Computed values

r²SCAN+rVV10 run on freestanding HfO2 membrane with (110) faces and 6 cation layers, derived from the tetragonal P42/nmc polymorph, indexed with a = 3.6 Å, b = 3.6 Å, c = 5.2 Å, 1 × (O → 2 F) per 26 Å² surface cell on each side (remark: not checked against measurements; it may have no barrier to the lower form; only metastable) finished: mean d(M–F_2c) on the lower-E_vac face = 2.13 Å, mean Bader (AIM) charge per F atom bonded to 2 cations at the face whose vacuum level lies lower = -0.75 e, mean d(M–O_2c) on the lower-E_vac face = 1.96 Å, mean Bader (AIM) charge per O atom bonded to 2 cations at the face whose vacuum level lies lower = -1.18 e, mean d(M–O_3c) on the lower-E_vac face = 2.16 Å, mean Bader (AIM) charge per O atom bonded to 3 cations at the face whose vacuum level lies lower = -1.36 e
a collision-limit estimate on ωB97M(2)//PBE0-D3(BJ) run on gas-phase reaction RhCp(CO)(CNMe) → RhCp(CO) + CNMe, CNMe: methyl isocyanide (remark: not checked against measurements; a ground state's spin is unsure) finished: maximum possible log10 k∞ at 200 °C, k∞ in s⁻¹ = -9.2, maximum possible log10 k∞ at 300 °C, k∞ in s⁻¹ = -4.5, maximum possible log10 k∞ at 400 °C, k∞ in s⁻¹ = -1.2
r²SCAN + T-matrix and Boltzmann transport run on 3C-SiC (F-43m), Ge on C's site, neutral (remark: this method missed its lab check; may not be converged in the phonon mesh) finished: critical defect concentration for a 10% drop in κL at 300 K = 2.6e+18 cm^-3, critical defect concentration for a 50% drop in κL at 300 K = 6.7e+19 cm^-3
r²SCAN run on amorphous oxide with a metal composition of In:Ga:Zn = 10:1:1, In atom (bonded to 6 O; 3.89 Å from the defect) at an O vacancy (charge +2; the missing O was bonded to 2 In and 1 Zn; nearest metals In at 2.1 Å, Zn at 2.2 Å, In at 2.6 Å, In at 3.3 Å and In at 3.4 Å) (remark: not checked against measurements; a learned potential made the glass; without the cell's charged background, about 0.2 eV higher per unit of positive charge; with the core hole its sign may differ) finished: initial-state indium 1s core-electron binding energy minus its mean value in the film without defects = 0.28 eV, initial-state ΔBE(In 1s) vs. the same atom without the defect = 0.10 eV
LAK on r²SCAN geometries run on amorphous oxide with a metal composition of In:Ga:Zn = 1:1:2, O atom (bonded to 2 Ga and 1 Zn; 3.34 Å from the defect) at an O vacancy holding one H (charge +1; as H on metal; the missing O was bonded to 1 In, 1 Ga and 2 Zn; nearest metals Zn at 1.9 Å, Zn at 1.9 Å, In at 2.3 Å, Ga at 2.9 Å and Ga at 3.6 Å) (remark: such values missed their lab check; a learned potential made the glass) finished: electric quadrupole coupling constant C_Q of the O-17 nucleus = 5.32 MHz
PBEsol run on nickel (Ni), complex formed by a substitutional Pt atom and a monovacancy, at the energy minimum of the migration path finished: site-projected magnetic moment at the solute, μ_solute = 0.3 μB, total magnetization change on defect formation = -0.6 μB
optB88-vdW//rev-vdW-DF2 run on surface reaction *HF → *F + *H on the Mo(110) surface already carrying 7.1 fluorine atoms per nm², slab area 1.12 × 10⁻¹⁴ cm² per cell (remark: the same calculation in rev-vdW-DF2 missed its lab check on clean surfaces' barriers; the layer rearranges into a higher form than its reference, and a lower one may exist; an adsorbed state may be short-lived) finished: reaction barrier measured from the adsorbed reactant = 0.54 eV
optB88-vdW//r²SCAN+rVV10 run on a-Si3N4 with 4.3 NH2/nm² and 4.3 NH/nm², reaction [CH3O3S]* + MoCl5 → Cl* + [CH3O3S]MoCl4 at a full inhibitor layer of methanesulfonic acid (bound by MeSO3H + NH2* → CH3SO3* + NH3; 3.4 per nm²), 1.16 nm² of surface per supercell (remark: not checked against measurements; its edge-sharing tetrahedra may be unusually reactive; one patch of a glass that a learned potential made; the slab has a lower form) finished: energy of the transition state with respect to the separated reactants = 1.24 eV, activation barrier relative to the adsorbed state = 2.13 eV, energy of the adsorbed products relative to the separated reactants = -0.44 eV, ΔE_rxn (separated reactants → separated products) = 0.66 eV